crystal, system, theory, emission FWHM at 300 K for electron capture in charge state +1 [eV]
ZnTe, Ge_Zn, hybrid DFT (HSE06), 0.32